Computed values

formula, space group, system, theory, remark, result
orthorhombic TaNbRu4Rh2, "Pmm2, orthorhombic", "neutral ruthenium vacancy (site 4 of 4), 32-atom cell", r²SCAN, -, average outward displacement of the defect's nearest neighbors -0.010 angstrom; largest atomic shift in the host crystal 0.036 angstrom
trigonal Ta2Mo2S5Se3, "P3m1, trigonal", "neutral selenium vacancy (site 2 of 3), 48-atom cell", r²SCAN+D3(BJ), -, average outward displacement of the defect's nearest neighbors -0.035 angstrom
tetragonal Ti2Pd2Ni2InAl, "P-4m2, tetragonal", "neutral titanium vacancy (8-fold site), 32-atom cell", r²SCAN, -, average outward displacement of the defect's nearest neighbors -0.282 angstrom; largest atomic shift in the host crystal 0.731 angstrom
monoclinic Hg3ZrS2Cl6, "P2_1/c, monoclinic", "neutral zirconium vacancy, 48-atom cell", GGA-PBEsol, "doubtful: the cell, or its vacuum, may be too small for this result", average outward displacement of the defect's nearest neighbors 0.235 angstrom; largest atomic shift in the host crystal 0.862 angstrom
tetragonal MgPt2Ni, "P4/mmm, tetragonal", "neutral platinum-on-nickel antisite, 32-atom cell", r²SCAN, -, average outward displacement of the defect's nearest neighbors 0.034 angstrom; largest atomic shift in the host crystal 0.064 angstrom
cubic Cu7Al, "Fm-3m, cubic", "neutral copper vacancy (next to 2 Al and 10 Cu), 32-atom cell", r²SCAN, -, average outward displacement of the defect's nearest neighbors -0.026 angstrom; largest atomic shift in the host crystal 0.062 angstrom
monoclinic Sc4InAl2N7, "Cm, monoclinic", "neutral nitrogen vacancy (site 3 of 7), 42-atom cell", r²SCAN, -, average outward displacement of the defect's nearest neighbors 0.074 angstrom; largest atomic shift in the host crystal 0.123 angstrom
Pt2Se3Te, P3m1, "neutral Te-on-Pt antisite (site 4 of 4), 36-atom cell", r²SCAN+D3(BJ), -, average outward displacement of the defect's nearest neighbors 0.237 angstrom; largest atomic shift in the host crystal 0.260 angstrom
LiMnPO5, P-1, "neutral Mn-on-Li antisite, 32-atom cell", HSE06, -, average outward displacement of the defect's nearest neighbors 0.016 angstrom; largest atomic shift in the host crystal 0.209 angstrom
monoclinic Co2AuAgSn4, "P2/m, monoclinic", "neutral cobalt-on-tin antisite (next to 2 Ag, 1 Au, 3 Co and 3 Sn), 32-atom cell", r²SCAN, doubtful, average outward displacement of the defect's nearest neighbors -0.091 angstrom; largest atomic shift in the host crystal 0.202 angstrom
CaTl2HgF6, P1, "neutral F vacancy (site 5 of 6), 30-atom cell", HSE06, -, average outward displacement of the defect's nearest neighbors -0.082 angstrom; largest atomic shift in the host crystal 0.599 angstrom
In4Al3As7, Imm2, "neutral Al-on-As antisite (next to 1 Al and 3 In), 28-atom cell", r²SCAN, -, average outward displacement of the defect's nearest neighbors 0.050 angstrom; largest atomic shift in the host crystal 0.179 angstrom